r2SCAN ΔSCF on r2SCAN+rVV10 geometries predicts that a C atom (bonded to 3 H and N; one of 4 alike) of intact adsorbed SiMe2(NMe2)2 on pristine AlN (10-10) facet (at a coverage of 1.08/nm²) (remark: its lab check passed, but had no case like this; at best metastable, as a reacted form is lower) has a core-level C 1s binding energy (from the vacuum level of the adsorbate-free surface, calibrated to one measured line) of 291.49 eV.
PBEsol gives ZrO2:Ge in the polar orthorhombic phase at 6.25% cation substitution, the dopants filling adjacent (010) cation planes in turn (zero stress, Zr30Ge2O64 supercell, homogeneous switching via Pbcm with O atoms crossing the cation planes) (remark: the same calculation in r2SCAN+rVV10 missed its lab check; real films switch at far lower fields) an intrinsic coercive field from the path's steepest slope (forward) of 17.0 MV/cm and an intrinsic coercive field from the path's steepest slope (backward) of 16.9 MV/cm.
scalar-relativistic r2SCAN gives a single gas-phase pair of neutral Al and Se atoms (putative electronic ground state) a highest occupied orbital energy (0.2 Å apart) of -4.66 eV, a highest occupied orbital energy (0.25 Å apart) of -3.74 eV, a highest occupied orbital energy (0.3 Å apart) of -2.73 eV, a highest occupied orbital energy (0.35 Å apart) of -2.79 eV, a highest occupied orbital energy (0.4 Å apart) of -2.66 eV and a highest occupied orbital energy (0.45 Å apart) of -2.04 eV.
HSE06 on r2SCAN+rVV10 geometries gives Mg-substituted Pbca ZrO2 (antipolar orthorhombic), Mg/(all cations) = 3.12%, compensating O vacancy site fraction = 1.56% (epitaxial constraint: polar phase (001), biaxial strain 0%, orientation of lowest energy for this phase, 1 SQS, Zr31MgO63) (remark: not checked against measurements) a highest filled level relative to the polar Pca21 film's (aligned at the anions) of -0.10 eV and a lowest empty level relative to the polar Pca21 film's (aligned at the anions) of -0.02 eV.
ωB97M(2) with measured sublimation enthalpies predicts that the reaction Ru(CH2CHCHCH2)(PhEt)(g) + 16 CH3CH2OH(g) → Ru(s) + 16 CH3CHO(g) + 12 CH4(g) (PhEt: ethylbenzene) (remark: the same calculation in ωB97M-V missed its lab check) has a reaction enthalpy at 298 K of 0.42 eV.
harmonic transition-state theory on rev-vdW-DF2 gives the surface reaction AlH(CH3)2I* + Cu* → AlH(CH3)I* + Cu(CH3)* on the Al-terminated (001) surface of θ-CuAl2 (remark: this method missed its lab check on barriers; the saddle is only one stage's, and another may be higher; DFT didn't follow the whole path) a log10 of the backward rate constant in s⁻¹ (300 °C, per site at unit coverages) of 6.1.
r2SCAN predicts that a free-standing 0.77 nm thick (100) film of Ir (Fm-3m) (4 atomic layers, with 6.7 F atoms/nm² adsorbed in an ordered layer on the top face) has a height of F above the film's highest atom of 1.54 Å and a shortest distance from adsorbed F to Ir of 2.11 Å.
rev-vdW-DF2 predicts that tin cluster (n = 5) on a monolayer MoS2 support (putative global minimum, unreacted with the surface) (remark: the same calculation in r2SCAN+rVV10 missed its lab check) has a binding energy per atom against isolated adatoms (positive if bound) of 1.44 eV, an energy to detach one atom as an isolated adatom of 1.88 eV and an energy to split into adsorbed clusters of 3 and 2 atoms of 2.15 eV.
PBEsol predicts that the band of the Si-H stretch of SiH bonded to three Si (one mode per cell) at the reacting site before the step H* + H* → H2(g) (at neighbouring atoms of two dimers in one row (Si-H and Ge-H)) on otherwise pristine 2×1-reconstructed silicon (001) surface (cell area 2.4 nm²) (remark: not checked against measurements) has an infrared intensity (per cell, field normal to the surface) of 11 km/mol.
LAK on r2SCAN geometries gives an O atom (neighbours Zn at 2.02 Å (which has 4 O), Zn at 2.07 Å (4 O), In at 2.16 Å (4 O), In at 2.19 Å (5 O); 2.82 Å from the defect) at an O vacancy (charge +1; the missing O was bonded to 2 In and 2 Zn; nearest metals In at 2.0 Å, Zn at 2.2 Å, Zn at 2.6 Å, In at 3.2 Å and In at 3.5 Å) in amorphous In-Ga-Zn oxide (In:Ga:Zn = 4:2:3) (remark: a learned potential made the glass; it may ionize in a larger cell; this form is never the stable one in HSE06) a net s spin on the atom (in its PAW sphere) of 0.011 electrons and a net p spin on the atom (in its PAW sphere) of 0.064 electrons.
r2SCAN+rVV10 predicts that atomic O adsorbed on bare RuAl(110) (coverage 1.00 per nm²) has a net Bader charge on the adsorbate of -1.22 e, a work function change on adsorption of 0.13 eV and a magnitude of the adsorbate's Hirshfeld spin moment of 0.00 μB.
LDA gives P21/c HfO2 with 6.25% of the cations replaced by Ti (epitaxial constraint: polar phase (001), biaxial strain +1%, orientation of lowest energy for this phase, 1 SQS, Hf30Ti2O64) (remark: not checked against measurements) a mean static permittivity (at fixed strain) of 19.2, a static permittivity normal to the film (at fixed strain, with its long axis along the film's normal and its twofold axis in the film's plane) of 15.5, a mean optical permittivity of 5.15, a lowest principal static permittivity (at fixed strain) of 15.1, a middle principal static permittivity (at fixed strain) of 20.7 and a highest principal static permittivity (at fixed strain) of 21.8.
rev-vdW-DF2//r2SCAN+rVV10 gives the ligand transfer F* + SiCl4 → Cl* + SiFCl3, which hands Cl to a top Zn atom (originally bonded to 4 F and 1 O) on fluorine-passivated wurtzite ZnO(10-10) with 11.9 fluorine atoms per nm² (1.34 nm² surface cell) (remark: not checked against measurements; the surface is metastable, as it has a lower form) an adsorption energy before reaction (negative if bound) of -0.38 eV, a reaction energy (from the separated reactants to the separated products) of -1.00 eV, a reaction energy (from the separated reactants to the adsorbed products, before desorption) of -1.30 eV and a desorption energy of the gaseous product of 0.30 eV.
r2SCAN predicts that Cl at the Σ11 (113)[1-10] symmetric tilt grain boundary in bcc Mo (on a Mo site at a distance of 1.4 Å from the grain boundary plane, 1 solute atom per 0.99 nm² of boundary) (remark: this method missed its lab check; the solute relaxes over 1 Å off that site) has a segregation energy from a substitutional site in bulk Mo (negative if bound) of -2.11 eV.
r2SCAN+SOC + Boltzmann transport with a constant relaxation time gives Hf3Ni4Ge4 (Immm) (structure optimized with r2SCAN, axes chosen so that c > b > a) (remark: the same calculation in r2SCAN missed its lab check on Hall coefficients for a constant mean free path; so anisotropic that a polycrystal's value can lie far from the mean) an ordinary weak-field Hall coefficient at 295 K (negative if electron-like) (field along a) of 37.8 ×10⁻¹⁰ m³/C, an ordinary weak-field Hall coefficient at 295 K (negative if electron-like) (field along b) of -0.794 ×10⁻¹⁰ m³/C, an ordinary weak-field Hall coefficient at 295 K (negative if electron-like) (field along c) of 48.8 ×10⁻¹⁰ m³/C and an ordinary weak-field Hall coefficient at 295 K (negative if electron-like) (averaged over directions) of 28.6 ×10⁻¹⁰ m³/C.
rev-vdW-DF2 gives a single Cl-for-Ta substitution 3.3 Å deep in the N-terminated ε-TaN(10-11) slab a height of Cl above the clean surface's top atoms of -2.65 Å, a displacement of Cl from the lattice site of 0.78 Å, a distance from Cl to the nearest Ta of 2.28 Å, a distance from Cl to the nearest N of 2.41 Å, a Bader charge of Cl of -0.51 e and a largest displacement of a host atom of 0.33 Å.